Simulation summary

With r²SCAN, we obtain for substitutional W on the Al site at the Σ3 (111)[1-10] symmetric tilt grain boundary of CsCl-type IrAl (one solute per 0.62 nm² of GB, occupying the Al site that is most compressed) (remark: not checked against measurements) an energy of the segregated solute minus that of the solute on a substitutional site in bulk IrAl of -2.08 eV.

With r²SCAN, we obtain for P substituting for Al at the metastable form of the coincidence interface of IrAl(110) with O-terminated α-quartz SiO2(0001) (solute substitution for Al at a distance of 1.5 Å from the interface plane, one solute per 1.27 nm², 10:6 surface-cell coincidence, 0° rotation, strain on SiO2 1.4% and -0.6%) (remark: not checked against measurements; an idealized interface, with no sites tried inside the SiO2; the partner has distorted; the clean interface may be only metastable; the host has moments that may be an artifact) an energy of the segregated solute minus that of the solute on a substitutional site in bulk IrAl of -2.82 eV.